PdNiIn3 (P-3m1) by DFT (r2SCAN) → DOS within ~0.2 eV of E_F 0.303 states/eV per atom
IrNi3Se8 (#164), 2D sheet, 1-layer by r2SCAN+D3(BJ) → DOS within ~0.2 eV of E_F 0.537 states/eV per atom
YPdNiIn, (110) film, about 9 Å thick, with Tl for the outermost In by HISS+SOC → DOS within ~0.2 eV of E_F 0.420 states/eV per atom
Nb5Mo (#123), (110) surface, 4.6 Å slab by HISS (remark: doubtful) → DOS within ~0.2 eV of E_F 0.884 states/eV per atom
Hf4CN3 (#123), (110) surface, 4.5 Å slab by r2SCAN+D3(BJ)+SOC (remark: doubtful) → DOS within ~0.2 eV of E_F 0.455 states/eV per atom
La3PdZn (#12) by DFT (r2SCAN) → DOS within ~0.2 eV of E_F 0.865 states/eV per atom
IrAl3 (#194), (0001) surface, 3.9 Å slab by r2SCAN+rVV10 → DOS within ~0.2 eV of E_F 1.448 states/eV per atom
V7Ru5 (Cmmm), (010) surface, 12.6 Å film by HISS → DOS within ~0.2 eV of E_F 0.527 states/eV per atom